Calculated properties

The (10-10) surface of Ca3PdGa3Ge2 [P-62m] (17.9 Å film) was studied in r²SCAN+SOC, where its work function equals 3.07 eV.